First-principles data

optB88-vdW predicts that Ag_Mg (site 1 of 2) in Mg3MoN4 in Pmn21 (1-in-12 replacement) (remark: doubtful: it includes the strain energy of another functional's geometry) has a ΔE_sub of 4.75 eV.
r²SCAN+D4 predicts that Sr substituting for La in rhombohedral LaGaO3 in R-3c (1 in 8) has a ΔE_sub of 3.96 eV.